Simulation summary

CsAlCl4 [Pnma], neutral chlorine vacancy (VCl) (site 1 of 3), 24-atom host supercell | r2SCAN+D3(BJ)-ATM | M_tot per cell: 1 Bohr magnetons | maximum local spin moment: 0.219 Bohr magnetons